Computed values

HSE06 predicts that GaV$_2$O$_6$ (space group Cm, no. 8) has a calculated E$_{gap}$ of 1.87 eV. r2SCAN gives Sr$_2$Ir$_4$InSb$_3$ (space group P-4m2, no. 115) a nearest-neighbour bond length d(Ir–Sb) of 2.58 Å, a nearest-neighbour bond length d(Ir–In) of 2.67 Å and a nearest-neighbour bond length d(Sr–Ir) of 3.40 Å. r2SCAN gives MgZrSn (space group Pnma, no. 62) a perceptual lightness L* of 75, a CIE 1976 a* coordinate of 2, a yellowness (b*) of -4 and a C* of 4. r2SCAN+rVV10 gives Tl3CeSe3 (space group P21/m) a cell volume per atom of 33.2 A^3/atom. r2SCAN+rVV10 gives C$_{18}$H$_{10}$Cl$_4$N$_2$ (space group P-1, no. 2) a calculated E$_{gap}$ of 3.01 eV. r2SCAN predicts that Sr$_2$Zn$_6$Ge$_3$ (space group P-62m, no. 189) has a Re(ε) at 633 nm of 16 and an absorptive part ε$_2$ of the complex permittivity for 633 nm light of 19. HSE06 predicts that TaWSe$_4$ (space group Pm, no. 6) has a magnitude of the largest W magnetic moment within atomic spheres of 0.28 Bohr magnetons. r2SCAN+rVV10 shifted to the HSE06 gap gives β-mercury(I) molybdate an index of refraction at 50° to the a-axis for a wavelength of 589 nm of 2.28, a real part of the refractive index for E ∥ b at 589 nm of 2.54 and a n(589 nm) at 39° from c of 2.56. r2SCAN predicts that Ti$_5$Pd$_4$Cu (space group Pmmm, no. 47) has an elastic stiffness C11 of 265 GPa, an elastic stiffness C12 of 135 GPa, an elastic stiffness C13 of 71.3 GPa, an elastic stiffness C22 of 234 GPa, an elastic stiffness C23 of 136 GPa and an elastic stiffness C33 of 242 GPa. r2SCAN gives Mg$_5$Ag (space group P4/mmm, no. 123) an interband contribution to ε$_2$ at 0.5 eV of 69, an interband contribution to ε$_2$ at 0.75 eV of 77, an interband contribution to ε$_2$ at 1 eV of 67, an interband contribution to ε$_2$ at 1.25 eV of 45, an interband contribution to ε$_2$ at 1.5 eV of 28 and an interband contribution to ε$_2$ at 2 eV of 12. r2SCAN predicts that K2Al(IO3)6 (space group R-3) has a net spin moment of 0.03 μB/atom. r2SCAN gives La$_2$Rh$_3$InAs$_4$ (space group P-4m2, no. 115) an average net Bader charge per La atom of 1.58 e, an average net Bader charge per Rh atom of -0.57 e, an average net Bader charge per In atom of 0.55 e and an average net Bader charge per As atom of -0.50 e.